Simulation summary

gaseous CoOBr, name: bromooxocobalt
functional: ωB97X-D3(BJ)
Co-O distance: 1.617 Å
Co-Br distance: 2.267 Å
Br-Co-O angle: 180 degrees

one Ru adatom on pseudomorphic 2 ML Ru/Rh(111)
functional: transition-state theory on RPBE with PBEsol's prefactor
remark: not checked against measurements; the added element's arrangement is assumed
rate per path of hopping in the easiest direction (25 °C): 1100 s⁻¹
rate per path of hopping in the easiest direction (100 °C): 90000 s⁻¹
rate per path of hopping in the easiest direction (250 °C): 1.3e+07 s⁻¹
rate per path of hopping in the easiest direction (400 °C): 2.1e+08 s⁻¹